At the LAK on r2SCAN geometries level, an In atom (bonded to 6 O; 3.83 Å from the defect) at interstitial H (charge +1; as a hydroxyl; nearest metals Ga at 2.5 Å, Ga at 2.6 Å, Zn at 2.6 Å, In at 2.7 Å and Ga at 2.9 Å) in amorphous InGaZnO$_4$ with a low mass density of 5.24 g cm⁻³ (remark: such values missed their lab check, which had only other elements; a learned potential made the glass) shows a C_Q(¹¹⁵In) of 242 MHz.